ordered CdS0.75Te0.25 in P3m1, under biaxial strain of -3.6% in the (0001) plane / GGA-PBEsol / lattice constant a: 4.083 Å / cell length c: 14.34 Å / ρ: 5.403 g/cm^3 / avg. NN distance r_NN: 2.535 Å / minimum distance from Cd to its nearest neighbors: 2.487 Å / d_max from Cd to its first coordination shell: 2.784 Å
YTaO4 (yttrium tantalate) in P-4m2 / DFT-LDA (remark: doubtful) / average electron effective mass: 0.62 m_0
Bi3AsSe6, free-standing 2D crystal, +2.4% uniaxial strain along the shortest lattice vector / PBE0@PBE / calculated VBM–CBM gap: 1.68 eV
KNa2AsO4 in I-42m / GGA-PBEsol / formation enthalpy: -1.75 eV atom⁻¹
ScGaMgO4 in R3m / LAK / average electron effective mass: 0.45 m_0
ordered Ta0.5Nb0.5C in Pm / r2SCAN meta-GGA / calculated VBM–CBM gap: 0.00 eV
CoTaSe2Te2 in P-6m2 / rVV10 / electronic DOS in a window of about ±0.2 eV centered on the Fermi energy: 0.801 states/eV per atom
FeCoB2 in I-4m2 / DFT-LDA / electronic DOS in a window of about ±0.2 eV centered on the Fermi energy: 0.588 states/eV per atom / spin polarisation near the Fermi level: -42.00 % / highest spin magnetic moment among all atomic sites: 1.362 μB